Computed values

Ba2CdC3N6 in C2/m by PBEsol (remark: doubtful: the cell and its end members may not have kept one structure) -> mixing enthalpy with respect to R-3m CdCN2 and R-3m BaCN2 20.41 meV/atom